Calculated properties

formula, symmetry, case, method, average volume per atom [Å3/atom]
monoclinic Nb2 S5 Se3 V2, Pm, FM, rev-vdW-DF2, 19.1
MgSn2I6, C2/m, -, r2SCAN+rVV10, 39.1